Calculated properties

formula	theory	remark	result
NH3(ads) → NH2(ads) + H(ads) on the Mo(321) surface	RPBE//rev-vdW-DF2	-	activation energy (E_a) relative to the adsorbed reactant state 0.74 eV; transition-state level on the energy profile, with the gas-phase reactant as zero -0.02 eV
the reaction NHN* → NH* + N* on Ru(10-15)	rev-vdW-DF2	this method missed its lab check	activation energy (E_a) relative to the adsorbed reactant state 0.30 eV
BHOC(CH3)(CHC(CH3)(O))(ads) → BOC(CH3)(CHC(CH3)(O))(ads) + H(ads) on Ir(211)	r²SCAN+rVV10//rev-vdW-DF2	the same calculation in rev-vdW-DF2 missed its lab check	activation energy (E_a) relative to the adsorbed reactant state 0.31 eV
CCHCHCCHCHCH2CO(ads) → CCHCHCCHCHCHCO(ads) + H(ads) on the Rh(211) surface	rev-vdW-DF2	this method missed its lab check	activation energy (E_a) relative to the adsorbed reactant state 0.77 eV